## Ru(0001)/a-SiO2/Ru(0001) (+1.1 O/nm²), Si atom (bonded to 4 O at 1.61 to 1.65 Å; 2.7 Å into the amorphous SiO2 from the electrode's outer plane) in a stack
DFT-r2SCAN results
remark: one small model of the interface
ground-state QTAIM charge of Si: 3.34 e
electron gain on the core-hole atom in bands within about 1 eV of the Fermi level: 0.01

## model 2 of the SiO2/Si(001) interface, Si dangling bond (backed by three Si, a centre of the Pb family) near the interface, d_int = 1.3 Å (in Si, from interface #2)
TASK results
remark: one site in one model; one charge is only metastable; the same calculation in HSE06 failed its lab check
thermodynamic transition level ε(+1/0) relative to the Si valence band maximum: -0.52 eV

## gaseous GeF2⁻, doublet, anion of: difluorogermylene
ωB97X-D3(BJ) results
zero-point vibrational energy (ZPVE): 0.080 eV

## 4H-CSi (P63mc), F–N complex (F_i–N_C), 4H polytype, charge +1, spin 1/2, on the quasi-cubic site of C, about Cs symmetry, nucleus: F with 2 Si at 1.63 to 2.00 Å, part of the defect, 1.95 Å from the atom with the most spin
DFT-HSE06 results
remark: this charge is never the stable one; in a test radical the isotropic part was over 25% off the all-electron value
a_iso(¹⁹F): 538 MHz
¹⁹F dipolar hyperfine coupling T (A∥ = A_iso + 2T): 165 MHz

## bare W(110), ordered monolayer of the phosphonic acid C11H25O4P (R-PO(OH)2 → RPO3H* + ½ H2, R = 11-hydroxyundecyl)
optB88-vdW on rev-vdW-DF2 geometries results
remark: this kind of calculation missed its lab check
most stable coverage by energy per molecule (among 3.54, 4.04 and 4.72): 4.72 molecules/nm²

## amorphous InGaZnO4 (cooled at 270 K/ps), 12 non-hydroxyl O atoms (those within 4 Å of the defect) at interstitial H (charge +1; as a hydroxyl; nearest metals Zn at 2.3 Å, In at 2.5 Å, Zn at 2.8 Å, In at 2.9 Å and Zn at 3.1 Å)
DFT-r2SCAN results
remark: not checked against measurements; a learned potential made the glass; without the cell's charged background, about 0.2 eV higher per unit of positive charge
site-averaged initial-state O 1s CLBE shift relative to the same sites without the defect: 0.16 eV

## O vacancy with added 2 H near the interface of amorphous HfO2 on monolayer WSe2, a-HfO2 side of interface 1, d = 2.0 Å
HSE06+D3(BJ) results
remark: one site in one model; this method missed its lab check
one third of the trace of the 177Hf hyperfine tensor A, atom with the most spin, charge state +1: 34.6 MHz

## R3m InGaZnO4 with Hf substituted for 6.25% of the In atoms (7.7×10²⁰ cm⁻³), crystal with Ga and Zn in separate layers, periodic array of neutral dopants, at the undoped r2SCAN lattice, site symmetry 3m, no spin-orbit coupling
TASK on r²SCAN geometries results
remark: the same calculation in HSE06 missed its lab check; another form is close in energy, and other methods may prefer it
conductivity effective mass along c (pristine host, rigid-band model, same electron density): 0.414 mₑ
basal-plane (⊥ c) electron conductivity mass of the pristine host under equivalent rigid-band n-type doping: 0.396 mₑ

## AlH2[MeC(NMe)2] on NiAl(110) with Al/Ni termination, Me-amd: N,N'-dimethylacetamidinate
rev-vdW-DF2 results
remark: this method missed its lab check on binding energies
harmonic Gibbs free energy of adsorption at 10 Pa and 200 °C: -0.81 eV
harmonic Gibbs free energy of adsorption at 10 Pa and 300 °C: -0.54 eV
harmonic Gibbs free energy of adsorption at 10 Pa and 400 °C: -0.27 eV

## (2×1)-reconstructed Ge(100) surface with each dimer capped by one OH and one H and all OH on the same side of the row, band of the symmetric C-H stretch of CH2 bonded to C and N (2 modes per cell) at the reacting site after the step O-H* + Hf(NEtMe)4 → O-Hf(NEtMe)3* + HNEtMe, computational cell 1.3 nm² in area
DFT-PBEsol results
remark: the product may have lower forms
mean length of the bonds involved in the stretch: 1.115 Å

## Zn at the Σ5 (210)[001] symmetric tilt grain boundary in bcc Mo, one solute atom per 0.89 nm²
DFT-r2SCAN results
remark: this method missed its lab check
E_seg,min (from a bulk Mo substitutional site, negative if bound): -0.63 eV

## AlP (F-43m), slip by 1/2[1-10] on (111), glide-set slip
LDA on r²SCAN geometries results
remark: not checked against measurements
unstable SFE with out-of-plane relaxation only: 4246 mJ/m²

## Ru_2 on Si(111) terminated with 1 ML CH3, counted as one CH3 per top Si atom, most stable flat-lying geometry
r²SCAN+rVV10 results
remark: the flat form isn't level
d_min(Ru-Ru) in the cluster: 2.12 Å
shortest bond length to surface H: 1.99 Å
qB(cluster): 0.01 e
cluster net spin magnetic moment from Hirshfeld analysis: 3.9 μ_B
E_adh (vs. isolated cluster at its as-adsorbed geometry, positive if bound): 0.55 eV

## SiOCH model surface of methylated a-SiO2 (2.8 Si-CH3/nm², 1.4 OH/nm²), reaction O-H* + TaCl5 → O-TaCl4* + HCl at a full inhibitor layer of (dimethylamino)trimethylsilane (bound by SiMe3(NMe2) + H* → SiC3H9* + C2H7N; 0.7 per nm²), 1.45 nm² supercell, gas pressure 10 Pa
transition-state theory on ωB97M-V//r²SCAN+rVV10 results
remark: not checked against measurements; one patch of a glass that a learned potential made; the slab may have a lower form; with estimated vibrations
log10 of the net rate per site in s⁻¹ at 250 °C, ignoring competing reactions: -14.5
log10 of the net rate per site in s⁻¹ at 400 °C, ignoring competing reactions: -11.4
log10 of the net rate per site in s⁻¹ at 550 °C, ignoring competing reactions: -9.5

## dissociation of adsorbed CCH2CH2CO into adsorbed CCHCH2CO and H on Ru(0001)
r²SCAN+rVV10//rev-vdW-DF2 results
remark: not checked against measurements
reaction energy with each species adsorbed separately: -0.07 eV

## single Al atom on free-standing monolayer 1H-WSe2 with one Se of the top layer substituted by O, transition-state structure for through-plane migration across the sheet
r²SCAN+rVV10 results
deformation energy of the sheet: 5.55 eV

## Al3Zr (I4/mmm), Al3Zr-type structure
r²SCAN + defect scattering theory results
remark: not checked against measurements; this defect holds the excess only below a site fraction of about 1e-12 at 400 °C
Δρ₀ per at% excess Zr, constitutional vacancies on the 4e Al sublattice, dilute limit: 80.0 micro-ohm cm

## amorphous Si3N4 with 4.3 NH2 and 4.3 NH per nm², (cyclopentadienyl)tris(dimethylamido)hafnium adsorbed on a full inhibitor layer of 1,2,4-triazole (bound by triazole + NH2* → C2H2N3* + NH3; 3.4 per nm²), less one molecule per cell,, 1.16 nm² cell
transition-state theory on r²SCAN+rVV10 results
remark: not checked against measurements; one patch of a glass that a learned potential made; the slab has a lower form; with estimated vibrations
kB T² d ln k_des/dT for molecular desorption at 250 °C: 1.04 eV
log₁₀ of the Arrhenius prefactor for desorption of the intact molecule, in s⁻¹, at 250 °C: 19.1
150 °C rate constant for desorption as the intact molecule, as log10(k/s⁻¹): 6.7
250 °C rate constant for desorption as the intact molecule, as log10(k/s⁻¹): 9.1
350 °C rate constant for desorption as the intact molecule, as log10(k/s⁻¹): 10.7

## gas-phase ion-pair formation e⁻ + Sb(OMe) → Sb⁻ + OCH3⁺ (rearranged) + e⁻
CCSD(T)//ωB97X-D3(BJ) results
remark: not checked against measurements
thermodynamic threshold energy at 0 K: 8.61 eV

## interstitial sulfur embedded within a suspended 2H-phase MoS2 monolayer subjected to 2% equibiaxial tension
rev-vdW-DF2 results
remark: the same atoms are lower as another defect; such values missed their lab check
(+/2+) level relative to the valence band maximum: -0.43 eV
(+/2+) level's depth below the conduction band minimum: 1.74 eV
vacuum-referenced (+2/+1) charge transition level: -6.49 eV
(0/+) level relative to the valence band maximum: 0.11 eV
(0/+) level's depth below the conduction band minimum: 1.21 eV
vacuum-referenced (+1/0) charge transition level: -5.95 eV

## amorphous Al2O3 surface model with OH at 7.2 nm⁻² and a bound Mo(C6H6) species produced from Mo(C6H6)2 with loss of C6H6, reaction Mo(C6H6)* + H2 → MoH(C6H6)* + H* (with that H on an atom that held the fragment), 1.11 nm² of surface per supercell
r²SCAN+rVV10 results
remark: not checked against measurements; a lower path may exist; one patch of a glass that a learned potential made; the precursor's own reaction is doubtful; the saddle may be that of another motion; the slab has a lower form
activation energy Ea referenced to the adsorbed state: 2.16 eV
ETS − E(separated reactants): 1.76 eV

## the gas-phase ion-pair formation e⁻ + GeCl3Br → GeCl3⁺ + Br⁻ + e⁻
CCSD(T)//ωB97X-D3(BJ) results
remark: not checked against measurements
thermodynamic threshold energy at 0 K: 8.40 eV

## AlN, vacancy–Be complex (V_Al–Be_Al), total magnetic moment 2 μB for q = +2 and 1 μB for q = +1
HISS + one-dimensional multiphonon theory with HSE06 coupling results
remark: the same atoms are lower as another defect; such values missed their lab check badly, and real capture can be far faster
direct NMP hole capture cross section, 300 K, charge state +1: 1.3e-18 cm²

## monoclinic ZrO2 (P21/c) missing 1.56% of its O atoms, with the resulting vacancies uncompensated, in its most stable orientation for a coherent match to the (001) plane of the polar polymorph under +2% biaxial strain, Zr32O63 supercell
DFT-r2SCAN results
remark: not checked against measurements
smallest pseudocubic lattice constant: 5.168 Å
bpc (apc ≤ bpc ≤ cpc): 5.174 Å
longest pseudocubic lattice constant: 5.390 Å